Simulation summary

bare (0001) face of ruthenium, tetrakis(dimethylamido)hafnium adsorbed on a full inhibitor layer of hexamethyldisilazane (bound by SiMe3(NHSiMe3) → Si2C6H18N* + ½ H2; 1.9 per nm²), surface cell area 1.57 nm², p = 10 Pa
functional: transition-state theory on rev-vdW-DF2//r2SCAN+rVV10
remark: not checked against measurements; with estimated vibrations
log10 of the equilibrium fractional coverage by the intact molecule, ignoring reactions (250 °C): -11.0

amorphous Si3N4 with surface densities of 4.3 NH2 and 4.3 NH per nm², Mo(CO)6 adsorbed on a full inhibitor layer of 2,2,6,6-tetramethyl-3,5-heptanedione (enol) (bound by Hthd + NH2* → C11H19O2* + NH3; 1.7 per nm²), surface cell area 1.16 nm², p = 10 Pa
functional: transition-state theory on ωB97M-V//r2SCAN+rVV10
remark: not checked against measurements; one patch of a glass that a learned potential made; the slab has a lower form; with estimated vibrations
log10 of the equilibrium fractional coverage by the intact molecule, ignoring reactions (250 °C): -8.5

methylated amorphous SiO2 (a model of SiOCH), with 2.8 Si-CH3 and 1.4 OH per nm², H2 adsorbed on a full inhibitor layer of butyl(dimethylamino)dimethylsilane (bound by SiMe2(nBu)(NMe2) + H* → SiC6H15* + C2H7N; 0.7 per nm²), 1.45 nm² cell, gas at 10 Pa
functional: transition-state theory on rev-vdW-DF2//r2SCAN+rVV10
remark: r2SCAN+rVV10 missed its lab check on layers' densities and losses; one patch of a glass that a learned potential made; the slab may have a lower form
log10 of the equilibrium fractional coverage by the intact molecule, ignoring reactions (250 °C): -5.9

bare (110) face of molybdenum, bis(cyclopentadienyl)dihydridomolybdenum adsorbed on a full inhibitor layer of (dimethylamino)trimethylsilane (bound by SiMe3(NMe2) → SiC5H14N* + ½ H2; 2.0 per nm²), less one molecule per cell,, surface cell area 1.54 nm², p = 10 Pa
functional: transition-state theory on rev-vdW-DF2//r2SCAN+rVV10
remark: not checked against measurements; with estimated vibrations
log10 of the equilibrium fractional coverage by the intact molecule, ignoring reactions (250 °C): 0.0

bare (110) face of tungsten, Mo(CO)6 adsorbed on a full inhibitor layer of 2,2,6,6-tetramethyl-3,5-heptanedione (enol) (bound by Hthd → C11H19O2* + ½ H2; 1.3 per nm²), surface cell area 1.48 nm², p = 10 Pa
functional: transition-state theory on optB88-vdW//r2SCAN+rVV10
remark: not checked against measurements; it binds more strongly between the inhibitors; its electronic state is in doubt; with estimated vibrations
log10 of the equilibrium fractional coverage by the intact molecule, ignoring reactions (250 °C): -6.9

a-HfO2 (6.7 OH/nm²), tetrakis(dimethylamido)hafnium adsorbed on a full inhibitor layer of trimethoxy(phenyl)silane (bound by SiPh(OMe)3 + H* → SiC8H11O2* + CH4O; 2.5 per nm²), surface cell area 1.19 nm², p = 10 Pa
functional: transition-state theory on ωB97M-V//r2SCAN+rVV10
remark: not checked against measurements; one patch of a glass that a learned potential made; with estimated vibrations
log10 of the equilibrium fractional coverage by the intact molecule, ignoring reactions (250 °C): -6.6

pristine (100) surface of TiN, (tert-butyl)(dimethylamino)dimethylsilane adsorbed, surface cell area 1.16 nm², p = 10 Pa
functional: transition-state theory on r2SCAN+rVV10
remark: not checked against measurements
log10 of the equilibrium fractional coverage by the intact molecule, ignoring reactions (250 °C): -5.8

Si(100)-p(2×2) (bare surface, buckled dimers), GeCl4 adsorbed, surface cell area 1.18 nm², p = 10 Pa
functional: transition-state theory on r2SCAN+rVV10
remark: a lower, reacted state exists
log10 of the equilibrium fractional coverage by the intact molecule, ignoring reactions (250 °C): -8.2

bare (111) face of copper, bis(ethylcyclopentadienyl)ruthenium adsorbed on a full inhibitor layer of pyrrole (bound by pyrrole → C4H4N* + ½ H2; 4.0 per nm²), surface cell area 1.48 nm², p = 10 Pa
functional: transition-state theory on optB88-vdW//r2SCAN+rVV10
remark: not checked against measurements; with estimated vibrations
log10 of the equilibrium fractional coverage by the intact molecule, ignoring reactions (250 °C): -3.2

amorphous Al2O3 with 7.2 OH per nm², 2,2,6,6-tetramethyl-3,5-heptanedione (enol) adsorbed, 2.22 nm² cell, gas at 10 Pa
functional: transition-state theory on optB88-vdW//r2SCAN+rVV10
remark: not checked against measurements; one patch of a glass that a learned potential made; the slab has a lower form
log10 of the equilibrium fractional coverage by the intact molecule, ignoring reactions (250 °C): -0.4